DFT results

## Ag1 B1 P2 S6, ultrathin sheet, +1.5% biaxial strain in its plane
DFT-PBEsol results
VBM depth below vacuum: 5.82 eV

## HfZrO4, sheet, +2% uniaxial strain in its plane, at right angles to a shortest lattice vector, other dimensions held
PW91 results
VBM depth below vacuum: 8.07 eV

## Ge2S3Se, sheet, on the lattice of Sn2S3Se
HSEsol results
remark: doubtful
VBM depth below vacuum: 6.98 eV

## Ga1 In1 S1 Se1, ultrathin sheet, +2% uniaxial strain along a shortest lattice vector
PBEsol+D3(BJ) results
remark: doubtful
VBM depth below vacuum: 5.71 eV

## SbVC2, sheet
DFT-PBEsol results
remark: doubtful
VBM depth below vacuum: 5.94 eV

## Pt1 Se2 Te2 Zr1, ultrathin sheet, +1.5% biaxial strain in its plane
revTPSS results
remark: doubtful
VBM depth below vacuum: 4.99 eV

## ordered W₀.₅Mo₀.₅Se₂, ultrathin sheet, -1.6% biaxial strain in its plane
DFT-PBE results
VBM depth below vacuum: 5.13 eV

## F1 H6 P1 Si1, ultrathin sheet
DFT (LDA) results
remark: doubtful
VBM depth below vacuum: 7.27 eV

## Ga3 S1 Se2, ultrathin sheet
DFT-PBE results
remark: doubtful
VBM depth below vacuum: 5.86 eV

## SnGeSe2, sheet, +1.2% biaxial strain in its plane
DFT-PBEsol results
remark: doubtful: the k-points may have missed a band edge, or a crossing of bands
VBM depth below vacuum: 4.92 eV

## Pt3 S5 Se1, ultrathin sheet, +2.25% biaxial strain in its plane
rSCAN results
remark: doubtful
VBM depth below vacuum: 6.67 eV

## S4 Sn1 Ti1, ultrathin sheet, +2.4% biaxial strain in its plane
DFT-PBEsol results
VBM depth below vacuum: 6.52 eV

## I2 Pb1, ultrathin sheet, -1% biaxial strain in its plane
PBE0@PBE results
VBM depth below vacuum: 7.08 eV

## Bi2 Ge1 S2 Te2, ultrathin sheet, +1.6% uniaxial strain in its plane, at right angles to a shortest lattice vector
DFT-HSE06 results
remark: doubtful
VBM depth below vacuum: 5.94 eV

## Mo1 S2 Se6 W3, ultrathin sheet, -1% biaxial strain in its plane
HSE06@PBE results
remark: doubtful
VBM depth below vacuum: 5.54 eV

## Cl2 Co1, ultrathin sheet
DFT-PBE results
VBM depth below vacuum: 6.27 eV